- Nb2N3 (C2/c): DFT-r2SCAN crystallographic density D_x 6.36 g/cm³, cohesive energy 6.49 eV per atom, total density of states (TDOS) at E_F 0.303 per eV per atom